First-principles data

| Crystal | System | Functional | Remark | net Bader charge of the silicon atom under attack [e] | Partial charge (Bader) on the leaving Si [e] | Bader charge of the sulfur from the molecule [e] | Bader charge of the transferred hydrogen [e] |
|---|---|---|---|---|---|---|---|
| amorphous Si40C44H60 (SiC:H, [H] = 42 at.%) | reaction Si-Si + H2S → Si-SH + H-Si of one molecule with one Si-Si bond, at one 2.39 Å bond picked as typical, with the attacked Si bonded to 1 H, 2 C and 1 Si, and the leaving Si to 2 C and 2 Si at angles of 95°, 115° and 130° to the bond, with the molecule beside it, before it reacts | r²SCAN+rVV10 | the glass is a bond-switching model | 2.04 | 1.65 | 0.05 | -0.03 |